Simulation summary

Compound  Case  Theory  Remark  Result
amorphous mixed oxide of indium, gallium and zinc in the atomic proportions 3:1:2  O atom (bonded to 2 In and 2 Zn; 2.93 Å from the defect) at an O vacancy (charge 0; the missing O was bonded to 4 In; nearest metals In at 1.7 Å, In at 2.1 Å, In at 2.2 Å, In at 2.4 Å and Ga at 3.4 Å)  HSE06 on r²SCAN geometries  such values missed their lab check; a learned potential made the glass; includes a lasting rearrangement of the glass  oxygen-17 quadrupolar coupling C_Q -2.41 MHz
amorphous In-Ga-O with In:Ga = 3:1  O atom (bonded to 2 In and 1 Ga; 2.70 Å from the defect) at an O vacancy (charge +2; the missing O was bonded to 2 In and 1 Ga; nearest metals In at 2.4 Å, In at 2.5 Å, Ga at 3.0 Å, In at 3.2 Å and Ga at 3.4 Å)  LAK on r²SCAN geometries  such values missed their lab check; a learned potential made the glass  oxygen-17 quadrupolar coupling C_Q 5.32 MHz
low-density a-InGaZnO₄ (ρ = 5.53 g/cm³)  O atom (bonded to 3 In and 1 Ga; to 3 In without the defect; 3.89 Å from the defect) at an O vacancy (charge 0; the missing O was bonded to 1 In, 1 Ga and 2 Zn; nearest metals In at 1.9 Å, Zn at 2.0 Å, Zn at 2.2 Å, Ga at 2.3 Å and Zn at 3.6 Å)  HSE06 on r²SCAN geometries  such values missed their lab check; a learned potential made the glass  oxygen-17 quadrupolar coupling C_Q 3.49 MHz
amorphous In-Zn oxide (In:Zn = 1:3)  O atom (bonded to 3 In and 1 Zn at 2.07 to 2.39 Å), defect-free, quenched sample 1  r²SCAN with semicore states  such values missed their lab check; a learned potential made the glass  oxygen-17 quadrupolar coupling C_Q -4.14 MHz
amorphous In-Ga-Zn oxide (In:Ga:Zn = 2:1:2)  O atom (bonded to 2 In, 1 Ga and 1 Zn; 4.00 Å from the defect) at interstitial H (charge +1; as a hydroxyl; nearest metals In at 2.6 Å, In at 2.7 Å, Zn at 2.7 Å, Zn at 2.8 Å and Zn at 3.0 Å)  LAK on r²SCAN geometries  such values missed their lab check; a learned potential made the glass; the sign means little, as η is near 1  oxygen-17 quadrupolar coupling C_Q 1.08 MHz
amorphous Ga-Zn-O with Ga:Zn = 1:1  O atom (bonded to 2 Ga and 1 Zn; 3.54 Å from the defect) at an O vacancy (charge +2; the missing O was bonded to 1 Ga and 3 Zn; nearest metals Ga at 2.5 Å, Zn at 2.6 Å, Zn at 2.7 Å, Zn at 2.8 Å and Ga at 3.6 Å)  HSE06 on r²SCAN geometries  such values missed their lab check; a learned potential made the glass; includes a lasting rearrangement of the glass  oxygen-17 quadrupolar coupling C_Q 5.19 MHz
amorphous Ga-Zn-O with Ga:Zn = 1:5  O atom (bonded to 4 Zn at 1.95 to 2.03 Å), pristine, quenched model 2  r²SCAN with semicore states  such values missed their lab check; a learned potential made the glass; the sign means little, as η is near 1  oxygen-17 quadrupolar coupling C_Q -2.24 MHz
amorphous In-Ga-O with In:Ga = 1:5  O atom (bonded to 3 Ga; 3.85 Å from the defect) (the higher in coupling of 2 such) at interstitial H (charge +1; as a hydroxyl; nearest metals Ga at 2.4 Å, Ga at 2.6 Å, In at 2.7 Å, Ga at 2.9 Å and Ga at 3.6 Å)  HSE06 on r²SCAN geometries  such values missed their lab check; a learned potential made the glass  oxygen-17 quadrupolar coupling C_Q 6.42 MHz
amorphous Ga-Zn-O with Ga:Zn = 2:1  O atom (bonded to 2 Ga and 1 Zn; 2.79 Å from the defect) at an O vacancy holding two H (charge 0; as two H on metals; the missing O was bonded to 3 Ga; nearest metals Ga at 1.6 Å, Ga at 2.2 Å, Ga at 3.1 Å, Zn at 3.2 Å and Ga at 3.3 Å)  LAK on r²SCAN geometries  such values missed their lab check; a learned potential made the glass  oxygen-17 quadrupolar coupling C_Q 4.54 MHz
glassy Ga₂O₃  O atom (bonded to 3 Ga; 3.17 Å from the defect) at an O vacancy holding one H (charge +1; as H on metal; the missing O was bonded to 3 Ga; nearest metals Ga at 1.7 Å, Ga at 2.0 Å, Ga at 2.0 Å, Ga at 2.9 Å and Ga at 3.1 Å)  r²SCAN  such values missed their lab check; a learned potential made the glass  oxygen-17 quadrupolar coupling C_Q 5.18 MHz; asymmetry parameter of the nuclear quadrupole interaction 0.38
amorphous mixed oxide of indium, gallium and zinc in the atomic proportions 2:2:1  O atom (bonded to 1 In and 2 Ga; 2.79 Å from the defect) at interstitial H (charge +1; as a hydroxyl; nearest metals In at 2.3 Å, Ga at 2.6 Å, In at 2.6 Å, In at 2.7 Å and Ga at 2.9 Å)  r²SCAN  such values missed their lab check; a learned potential made the glass  oxygen-17 quadrupolar coupling C_Q 5.20 MHz; asymmetry parameter of the nuclear quadrupole interaction 0.69
amorphous mixed oxide of indium, gallium and zinc in the atomic proportions 1:1:4  O atom (bonded to 2 In and 2 Zn; 3.37 Å from the defect) at an O vacancy (charge 0; the missing O was bonded to 1 In and 3 Zn; nearest metals Zn at 1.5 Å, Zn at 1.7 Å, In at 1.9 Å, Zn at 2.5 Å and Zn at 3.6 Å)  HSE06 on r²SCAN geometries  such values missed their lab check; a learned potential made the glass  oxygen-17 quadrupolar coupling C_Q 1.94 MHz